| crystal | symmetry | system | method | calculated electronic band gap [eV] | lab value |
|---|---|---|---|---|---|
| Cd₄AtI₇ | Cm | - | HSE12 | 3.12 | - |
| PbNaSeF | P4/nmm | - | PBEsol | 1.46 | - |
| W₂ZnLa₂Pb₂O₁₂ | R3̄ | - | HSE06 | 4.09 | - |
| GaSiTe₃ | C2/m | - | GW (G0W0 from r²SCAN) | 0.81 | - |
| Sc6Co3AsP2 | C2 | - | BEEF-vdW | 0.00 | - |
| Zn₅RuSc | P4/mmm | ε_biax = +2.4% in the (001) plane | HSE06 | 0.00 | - |
| CuInSe2 | R3m | - | HSE06 | 0.00 | CuInSe2 (chalcopyrite, I-42d): band gap 1.02 eV (approximate) |
| Fe₇TaZr | Cm | - | SCAN+rVV10 | 0.00 | - |